PBEsol ΔSCF on r²SCAN+rVV10 geometries run on AlN(10-10) with one OH on each surface Al atom and one H on each surface N atom, surface O atom (bonded to Al, and to Si of the adsorbate; level with the adsorbate-free surface's top heavy atom) beside the adsorbed product of the step O-H* + SiH3(NiPr2) → O-SiH3* + HNiPr2, coverage 1.08 per nm² (remark: its lab check passed, but had no case like this; the surface is metastable, as it has a lower form; the product may have lower forms) finished: core-level O 1s binding energy (from the vacuum level of the adsorbate-free surface, calibrated to one measured line) = 536.07 eV
r²SCAN+rVV10 with HSE06 band edges run on B1 PbS, O interstitial (O(i)) (remark: a lower state may be missing; spin-orbit coupling matters here, and is left out; this method missed its lab check) finished: transition level above valence band (0/-2) = 0.23 eV, transition level below conduction band (0/-2) = 0.57 eV